Crystal & Space group & Method & Result \\
\hline
Rh5Sn & Cmmm & PET-OMAD-S (machine-learned potential) & arithmetic mean of the Voigt and Reuss shear moduli 115.1 GPa; VRH Young's modulus 296.5 GPa; Poisson's ratio (Voigt–Reuss–Hill average) 0.288; longitudinal acoustic velocity (polycrystalline average) 5.633 km s⁻¹; shear sound speed (polycrystalline) 3.071 km s⁻¹; θ$_{D}$^el 419.5 K \\
orthorhombic CdZn$_{3}$O$_{4}$ & Amm2, no. 38 & PBEsol & arithmetic mean of the Voigt and Reuss shear moduli 26.19 GPa; VRH Young's modulus 73.27 GPa; Poisson's ratio (Voigt–Reuss–Hill average) 0.399; longitudinal acoustic velocity (polycrystalline average) 5.186 km s⁻¹; shear sound speed (polycrystalline) 2.129 km s⁻¹ \\